Calculated properties

According to DFT-r2SCAN, Pd3Te2 [R32, #155] has a Drude plasma frequency of 3.7 eV, an rms Fermi velocity √⟨v_F²⟩ of 0.59 ×10⁶ m/s, a N(EF) for both spins of 0.33 per eV per atom, an Eliashberg coupling constant λ of 0.20, a transport e-ph coupling strength (λtr) of 0.22 and a phonon energy at which the cumulative transport electron-phonon coupling reaches half its total of 14 meV. In the lab, TaSi2 (P6222) shows a plasma energy of 2.6 eV (optical). According to PBEsol with spin–orbit coupling, TaSi2 [I4/mmm, #139] has a Drude plasma frequency of 5.6 eV, an rms Fermi velocity √⟨v_F²⟩ of 0.79 ×10⁶ m/s, a N(EF) for both spins of 0.27 per eV per atom, an Eliashberg coupling constant λ of 0.29, a transport e-ph coupling strength (λtr) of 0.30 and a phonon energy at which the cumulative transport electron-phonon coupling reaches half its total of 31 meV. According to DFT-r2SCAN, Co2PrB2 [I4/mmm, #139] has a plasma energy ħω_p along a of 3.8 eV and a plasma energy along the c axis of 4.5 eV. According to PBEsol with spin–orbit coupling, NbHf2C3 [P-3m1, #164] has a Drude plasma frequency of 4.7 eV, an rms Fermi velocity √⟨v_F²⟩ of 0.61 ×10⁶ m/s, a logarithmic average phonon frequency ω_log of 34 meV, a coupling-weighted RMS phonon energy of 48 meV, a λ⟨ω²⟩ of 1100 meV² and a λ-weighted median phonon energy of 27 meV. At the DFT-r2SCAN level, Rh3Ce [Pm-3m, #221] shows a Drude plasma frequency of 5.5 eV, an rms Fermi velocity √⟨v_F²⟩ of 0.49 ×10⁶ m/s, a N(EF) for both spins of 0.78 per eV per atom, an Eliashberg coupling constant λ of 0.32, a transport e-ph coupling strength (λtr) of 0.35 and a phonon energy at which the cumulative transport electron-phonon coupling reaches half its total of 15 meV. According to PBEsol with spin–orbit coupling, AgYSb2 [P4/nmm, #129] has a plasma energy ħω_p along a of 5.0 eV and a plasma energy along the c axis of 2.5 eV. According to DFT-r2SCAN, CrTa2B2 [P4/mbm, #127] has a Drude plasma frequency of 2.4 eV, an rms Fermi velocity √⟨v_F²⟩ of 0.29 ×10⁶ m/s, a logarithmic average phonon frequency ω_log of 28 meV, a coupling-weighted RMS phonon energy of 38 meV, a λ⟨ω²⟩ of 280 meV² and a λ-weighted median phonon energy of 26 meV. According to DFT-r2SCAN, SnInZr4C2 [P-6m2, #187] has a Drude plasma frequency of 3.9 eV, an rms Fermi velocity √⟨v_F²⟩ of 0.58 ×10⁶ m/s, a logarithmic average phonon frequency ω_log of 20 meV, a coupling-weighted RMS phonon energy of 30 meV, a λ⟨ω²⟩ of 260 meV² and a λ-weighted median phonon energy of 20 meV. At the DFT-r2SCAN level, BaGe6 [Cmcm, #63] shows a plasma energy ħω_p along a of 7.3 eV, a b-axis plasma energy of 1.8 eV and a plasma energy along the c axis of 1.8 eV. According to PBEsol with spin–orbit coupling, SnTaS2 [P63/mmc] has a plasma energy ħω_p along a of 5.1 eV and a plasma energy along the c axis of 2.3 eV. At the DFT-r2SCAN level, TiCuGe [Pnma] shows a Drude plasma frequency of 2.5 eV, an rms Fermi velocity √⟨v_F²⟩ of 0.24 ×10⁶ m/s, a logarithmic average phonon frequency ω_log of 19 meV, a coupling-weighted RMS phonon energy of 22 meV, a λ⟨ω²⟩ of 150 meV² and a λ-weighted median phonon energy of 20 meV. According to DFT-r2SCAN, Heusler SnNi2Sc [Fm-3m, #225] has a Drude plasma frequency of 3.9 eV, an rms Fermi velocity √⟨v_F²⟩ of 0.41 ×10⁶ m/s, a logarithmic average phonon frequency ω_log of 12 meV, a coupling-weighted RMS phonon energy of 14 meV, a λ⟨ω²⟩ of 91 meV² and a λ-weighted median phonon energy of 11 meV.